First-principles data

Crystal & Symmetry & System & Theory & Remark & Result \\
\hline
zinc-blende GaAs & F-43m & Na on Ga's site, charge -2 & HSE06 (partly with r²SCAN force constants) + T-matrix & not checked against measurements; the defect's scattering is probably a little low; a weak resonance can come from the cell's size & ν$_{res}$ for phonon scattering 1.5 THz \\
4H-SiC & - & Sb at the C position, 4H polytype, hexagonal (h) C site, neutral, 1 unpaired electron, 1e20 defects/cm³, 300 K, relaxation-time approximation & HSE06 (partly with r²SCAN force constants) + T-matrix and Boltzmann transport & the same calculation in r2SCAN missed its lab check; leaves out scattering by the defect's spin or reorientation; from a small supercell, whose images affect the defect strongly & frequency below which phonons contribute 50% of κ$_{L}$ 2.6 THz; phonon mean free path Λ corresponding to a normalized cumulative thermal conductivity of 50% 720 nm \\
amorphous In-Ga oxide (In:Ga = 2:1) & - & In atom (bonded to 6 O; 3.96 Å from the defect) at an O vacancy (charge +2; the missing O was bonded to 1 In and 2 Ga; nearest metals Ga at 2.1 Å, In at 2.4 Å, Ga at 2.6 Å, In at 3.3 Å and In at 3.3 Å) & r2SCAN meta-GGA & such values missed their lab check, which had only other elements; a learned potential made the glass; the sign means little, as η is near 1 & ¹¹⁵In quadrupole coupling C_Q (eQV_zz/h) 108 MHz; quadrupolar asymmetry parameter η$_{Q}$ 0.91 \\
(101) face of alpha-cristobalite SiO$_{2}$ with 2.4 O-bound trimethylsilyl groups and 2.4 OH groups per square nanometre & - & O atom (in C3H6O; bonded to C, and to Si of the surface) of reacted acetone (turned into C4H9O (with CH3 from the slab, on Si)), adsorbed at a surface density of 0.61 × 10¹⁴ per cm² & HSE06 ΔSCF on r²SCAN+rVV10 geometries & its lab check passed, but had no case like this; one of several forms of this termination; other products may be lower & BE(O 1s) relative to E$_{vac}$ of the surface prior to adsorption (single-line experimental calibration) 536.22 eV; oxygen 1s core-electron binding energy shift (ΔCEBE) from the same level in the substrate -1.00 eV \\